{"formula": "Ni₃Cu₄(100) slab", "sg": "C2/m", "case": "t_film = 5.4 Å", "xc": "DFT-r2SCAN", "density of states within about 0.2 eV of the Fermi energy [states/eV per atom]": 0.744, "spin polarization near the Fermi level [%]": -51.61, "maximum local spin moment [μ_B]": 0.774}
{"formula": "HfTa2NbC4", "sg": "R3m", "case": "(11-20) surface, 7.9 Å film", "xc": "DFT (LDA)", "density of states within about 0.2 eV of the Fermi energy [states/eV per atom]": 0.357}
{"formula": "MnFeB₃(001) slab", "sg": "Cmcm", "case": "t_film = 8.8 Å", "xc": "DFT-PBEsol", "density of states within about 0.2 eV of the Fermi energy [states/eV per atom]": 0.545, "spin polarization near the Fermi level [%]": -26.58, "maximum local spin moment [μ_B]": 2.271}
{"formula": "Mg₃Y₃PtPd₂(101̄0) slab", "sg": "P6̄2m", "case": "t_film = 19.0 Å", "xc": "MS-PBEl", "density of states within about 0.2 eV of the Fermi energy [states/eV per atom]": 0.760}
{"formula": "LaNiCu₂(112̄0) slab", "sg": "R3m", "case": "t_film = 8.2 Å", "xc": "DFT-HSE06", "density of states within about 0.2 eV of the Fermi energy [states/eV per atom]": 0.472}
{"formula": "Ta₂RuCoSi₂(112̄0) slab", "sg": "R3̄m", "case": "t_film = 5.9 Å", "xc": "DFT-HSE06", "density of states within about 0.2 eV of the Fermi energy [states/eV per atom]": 0.535}
{"formula": "YRhIn(101̄0) slab", "sg": "P6̄2m", "case": "t_film = 19.2 Å", "xc": "vdW-DF3-opt1", "density of states within about 0.2 eV of the Fermi energy [states/eV per atom]": 0.649}
{"formula": "ZrTe₂(010) slab", "sg": "C2/m", "case": "t_film = 7.7 Å", "xc": "optB88-vdW", "density of states within about 0.2 eV of the Fermi energy [states/eV per atom]": 0.617}
{"formula": "MgZr6Bi2", "sg": "P-62m", "case": "(10-10) surface, 20.2 Å film", "xc": "DFT-PBEsol", "density of states within about 0.2 eV of the Fermi energy [states/eV per atom]": 0.939}
{"formula": "Cu₃ZnAl₂(001) slab", "sg": "Imma", "case": "t_film = 18.8 Å", "xc": "DFT-PBEsol", "density of states within about 0.2 eV of the Fermi energy [states/eV per atom]": 0.221}
{"formula": "Co2CuAl4", "sg": "I4/mmm", "case": "(110) surface, 9.8 Å film", "xc": "DFT-PBEsol", "density of states within about 0.2 eV of the Fermi energy [states/eV per atom]": 0.933, "spin polarization near the Fermi level [%]": -40.65, "maximum local spin moment [μ_B]": 1.039}
{"formula": "Ag₈P", "sg": "I4/mmm", "xc": "DFT-PBEsol", "density of states within about 0.2 eV of the Fermi energy [states/eV per atom]": 0.274, "arithmetic mean of the Voigt and Reuss shear moduli [GPa]": 28.38, "aggregate Young's modulus Y (VRH) [GPa]": 78.87, "second-order elastic constant C11 [GPa]": 172.0, "second-order elastic constant C12 [GPa]": 80.71, "second-order elastic constant C13 [GPa]": 107.0}
{"formula": "Ti3CN2", "sg": "P4/nmm", "case": "(100) surface, 4.5 Å film", "xc": "HSE12s", "density of states within about 0.2 eV of the Fermi energy [states/eV per atom]": 0.309}
{"formula": "SrIn2Bi", "sg": "Pmmn", "case": "(001) surface, 15.2 Å film", "xc": "MS0", "density of states within about 0.2 eV of the Fermi energy [states/eV per atom]": 0.388}
{"formula": "Mg2PtAl", "sg": "P63/mmc", "xc": "DFT-r2SCAN", "density of states within about 0.2 eV of the Fermi energy [states/eV per atom]": 0.273}
{"formula": "SrPd5Bi2", "sg": "Immm", "xc": "r²SCAN+SOC", "density of states within about 0.2 eV of the Fermi energy [states/eV per atom]": 0.465}
{"formula": "CrRh2Te4", "sg": "C2/m", "xc": "DFT-r2SCAN", "density of states within about 0.2 eV of the Fermi energy [states/eV per atom]": 0.336, "spin polarization near the Fermi level [%]": 62.22, "maximum local spin moment [μ_B]": 3.702}
{"formula": "CrAl₈", "sg": "I4/mmm", "xc": "DFT-r2SCAN", "density of states within about 0.2 eV of the Fermi energy [states/eV per atom]": 0.466, "spin polarization near the Fermi level [%]": 5.45, "maximum local spin moment [μ_B]": 3.096}
{"formula": "CaMgAuIn", "case": "(110) film, slab thickness of about 12 Å, surface indexed in the ordered cell", "xc": "MS-B86bl", "density of states within about 0.2 eV of the Fermi energy [states/eV per atom]": 0.534}
{"formula": "NiCu(001) slab", "sg": "C2/m", "case": "t_film = 11.5 Å", "xc": "DFT (LDA)", "density of states within about 0.2 eV of the Fermi energy [states/eV per atom]": 1.197, "spin polarization near the Fermi level [%]": -28.49, "maximum local spin moment [μ_B]": 0.219}
{"formula": "NiAg₂Cu₄(112̄0) slab", "sg": "R3m", "case": "t_film = 4.0 Å", "xc": "DFT-r2SCAN", "remark": "doubtful", "density of states within about 0.2 eV of the Fermi energy [states/eV per atom]": 0.362, "spin polarization near the Fermi level [%]": -30.43}
{"formula": "La₂AuZnSi₂(112̄0) slab", "sg": "P6̄m2", "case": "t_film = 6.4 Å", "xc": "r²SCAN+SOC", "density of states within about 0.2 eV of the Fermi energy [states/eV per atom]": 0.514}
{"formula": "MgPt₂Al(100) slab", "sg": "I4/mmm", "case": "t_film = 4.1 Å", "xc": "r²SCAN+rVV10", "remark": "doubtful", "density of states within about 0.2 eV of the Fermi energy [states/eV per atom]": 0.482}
{"formula": "SrIr4Ga2Ge4", "sg": "I-42m", "case": "(001) surface, 8.9 Å film", "xc": "DFT-PBEsol", "density of states within about 0.2 eV of the Fermi energy [states/eV per atom]": 0.421}
{"formula": "Ti₃MoGa₂(110) slab", "sg": "P4/mmm", "case": "t_film = 9.0 Å", "xc": "r²SCAN-L", "density of states within about 0.2 eV of the Fermi energy [states/eV per atom]": 0.961}
{"formula": "V5Ge", "sg": "Cmmm", "case": "(100) surface, 10.3 Å film", "xc": "BLYP", "density of states within about 0.2 eV of the Fermi energy [states/eV per atom]": 1.109}
{"formula": "ordered W₀.₂Mo₀.₈Ge₂(001) slab", "sg": "Fmmm", "case": "t_film = 11.7 Å", "xc": "DFT-r2SCAN", "density of states within about 0.2 eV of the Fermi energy [states/eV per atom]": 0.607}
{"formula": "HfZrAsP(112̄0) slab", "sg": "P6̄m2", "case": "t_film = 5.5 Å", "xc": "DFT-r2SCAN", "density of states within about 0.2 eV of the Fermi energy [states/eV per atom]": 0.377}
{"formula": "Pt6Cu5Al", "sg": "Cmmm", "case": "(010) surface, 5.9 Å film", "xc": "DFT-HSE06", "density of states within about 0.2 eV of the Fermi energy [states/eV per atom]": 0.394}
{"formula": "Pd2Au8Ag", "case": "(110) film, about 8 Å thick (on the ordered crystal's own axes), with Hg for the outermost Au", "xc": "DFT-r2SCAN", "remark": "doubtful", "density of states within about 0.2 eV of the Fermi energy [states/eV per atom]": 0.305}
{"formula": "ordered Ta₀.₂Nb₀.₈Mo", "sg": "P4/mmm", "xc": "DFT-PBEsol", "density of states within about 0.2 eV of the Fermi energy [states/eV per atom]": 0.640, "arithmetic mean of the Voigt and Reuss shear moduli [GPa]": 89.94, "aggregate Young's modulus Y (VRH) [GPa]": 239.5, "second-order elastic constant C11 [GPa]": 411.7, "second-order elastic constant C12 [GPa]": 148.7, "second-order elastic constant C13 [GPa]": 149.2}
{"formula": "AuAg4", "sg": "I4/m", "case": "(110) surface, 13.6 Å film", "xc": "DFT-PBEsol", "remark": "doubtful", "density of states within about 0.2 eV of the Fermi energy [states/eV per atom]": 0.332}